DFT results

P63mc AlN containing 3.0×10²¹ cm⁻³ of Te_N substitutional defects (6.25% of N sites), regularly spaced neutral dopants, constrained to the pristine r2SCAN cell, no SO coupling / HSE06 on r2SCAN geometries (remark: not checked against measurements; the structure may be peculiar to so small a cell) / calculated mean energy of the minority-spin Te p level in the gap (above the valence band edge): 1.04 eV / calculated bottom of the minority-spin Te p level in the gap (above the valence band edge): 1.03 eV / calculated top of the minority-spin Te p level in the gap (above the valence band edge): 1.05 eV / filling of the minority-spin Te p level in the gap: 100 % / share on Te of the minority-spin Te p level in the gap: 49 %